According to r2SCAN+rVV10, one adsorbed tungsten atom on a dimerized Si(100)-(2×1) surface whose dimer atoms each carry a single chlorine atom (remark: the adatom is metastable, as it's lower once it enters or rearranges the surface; it lies within the top layers, so is no ordinary adatom) has a nearest-neighbor Si distance at the lowest-energy site of 2.35 angstrom, an adatom height at the lowest-energy site, relative to the outermost atom of the clean surface of -1.97 angstrom and an adatom spin moment magnitude (Hirshfeld) at the preferred adsorption site of 0.00 Bohr magnetons.
According to r2SCAN+rVV10, an individual aluminum atom on otherwise adsorbate-free NiSi(010) (Pnma indexing, smallest lattice constant b) (remark: the thin slab distorts; the surface is metastable, as it has a lower form) has a d_min(adatom–Si) at the saddle point of the lowest-energy hopping path of 2.36 angstrom, an elevation above the unadsorbed surface's outermost atom at the activated state of the easiest hop of 1.38 angstrom, a Bader charge at the transition state for the most favourable hop of 1.23 e and a Hirshfeld spin moment (absolute value) of the diffusing adatom at the top of the lowest hopping barrier of 0.00 Bohr magnetons.